Calculations on cubic Mg-Sc-Pd-In compound MgScPdIn (No. 216) with r2SCAN yield a volume of 19.1 Å3/atom.
With r2SCAN+rVV10, we obtain for tetragonal ordered RuRh2In2.5Ga0.5 (No. 107) (uniaxial strain ε = +3% along [110]) a volume of 15.9 Å3/atom.